Y4Se3S2 (C2/m), (31-2) surface | PBEsol | surface energy per unit area: 0.54 J/m²
cubic Bi₅Se₈(100) slab (F-43m) | r2SCAN+rVV10 | surface energy per unit area: 0.25 J/m²